First-principles data

compound & space group & theory & density of states within about 0.4 eV of the Fermi level [states/eV per atom] & shear modulus (Hill average) [GPa] & Young's modulus (Hill average) [GPa] & highest zone-centre vibration of the computed cell [cm⁻¹] & Poisson's ratio (Hill average) \\
\hline
monoclinic Zr3S2Se2Te2 & C2/m & rVV10 & 0.244 & 19.56 & 48.23 & 301.5 & 0.233 \\